## amorphous SiO2 surface bearing 4.1 OH per square nanometer, etch step (*O)3SiF + PF5(g) → (*O)2SiF2 + *OPF4 (PF5 breaking the Si-O back bond), Si site with initial bond lengths Si-F 1.56 Å and Si-O 1.61, 1.62, 1.63 Å, breaking the 1.61 Å bond, 1.45 nm² cell
rev-vdW-DF2//r2SCAN+rVV10 results
remark: r2SCAN+rVV10 missed its lab check on barriers; one patch of a glass that a learned potential made; one site of one small amorphous model; the surface is metastable, as it has a lower form
activation energy from the adsorbed state: 1.22 eV
energy of the transition state with respect to the infinitely separated reactants: 0.61 eV
back-reaction barrier: 0.69 eV
overall barrier height (largest energy of any state relative to any preceding state): 1.22 eV

## H/Si(100)-(2×1) with H-Si-Si-H dimers, etch step (*Si)2(*SiH)SiH + HCl(g) → (*Si)2SiHCl + *SiH2 (HCl breaking the Si-Si dimer bond; biaxially strained by -2%), in-plane cell area of 1.14 nm²
r2SCAN+rVV10 results
remark: this method missed its lab check on barriers
activation energy from the adsorbed state: 1.35 eV
energy of the transition state with respect to the infinitely separated reactants: 1.20 eV
back-reaction barrier: 2.09 eV
overall barrier height (largest energy of any state relative to any preceding state): 1.35 eV